Calculated properties

Formula & Space group & Case & Theory & Remark & Result \\
\hline
TiC & No. 225 & Rh impurity, rich limits from the elemental reference phases or the onset of spontaneous vacancy formation, neglecting secondary compound phases & RPBE on r2SCAN geometries & the same calculation in r2SCAN missed its lab check & equilibrium Ea for C-vacancy-assisted diffusion from the ground-state site, Ti-rich 3.80 eV; activation energy for C-vacancy-mediated diffusion at equilibrium under C-rich conditions, referenced to the most stable site 5.30 eV \\
ZrC & No. 225 & Fe impurity, rich limits from the elemental reference phases or the onset of spontaneous vacancy formation, neglecting secondary compound phases & RPBE on r2SCAN geometries & the same calculation in r2SCAN missed its lab check & equilibrium Ea for C-vacancy-assisted diffusion from the ground-state site, Zr-rich 2.07 eV; activation energy for C-vacancy-mediated diffusion at equilibrium under C-rich conditions, referenced to the most stable site 4.70 eV \\